Computed values

With PBE, we obtain for tetragonal FeMn2CSi (No. 123) a formation energy per atom of -0.15 eV atom⁻¹.
Calculations on L12 TaCo3 with PBEsol yield an electronic DOS in a window of about ±0.2 eV centered on the Fermi energy of 0.978 states/eV per atom, a mean carrier speed at the Fermi energy of 2.591 10⁵ m/s, a Hill shear modulus of 150.8 GPa, a modulus of elasticity (Hill average) of 382.4 GPa, a C11 of 414.9 GPa and a C12 of 204.2 GPa.
With PBEsol, we obtain for an ultrathin sheet of MoSe2 (molybdenum diselenide) an electron affinity χ of 3.77 eV.
Calculations on trigonal CuSbCl2I2 (No. 156) with PBE+D3(BJ) yield a mass density of 5.072 g/cm³, a mean nearest-neighbour distance of 2.804 Å, an a-axis length of 4.146 Å, a c of 11.22 Å and a ⟨d_NN⟩ (Cu site, 6-fold coordination) of 2.758 Å.
With PBEsol, we obtain for orthorhombic MgZnCd2O4 (No. 36) (-3.6% biaxial strain in the (010) plane, other dimensions held) a calculated E_gap of 0.59 eV.
Calculations on trigonal In2ScAlN4 (No. 156) with SevenNet-0 (machine-learned potential) yield a formation energy per atom of -0.67 eV atom⁻¹.
With PBEsol, we obtain for tetragonal ordered AuAl1.25Ga0.75 (No. 111) (P-42m order with 58% unlike pairs) an electronic DOS in a window of about ±0.4 eV centered on the Fermi energy of 0.331 states/eV per atom.
With PBE, we obtain for orthorhombic Ag3Cu3Sn2 (No. 25) (+0.75% biaxial strain in the (100) plane) (remark: doubtful) an E_strained − E_unstrained of 0.575 meV per atom.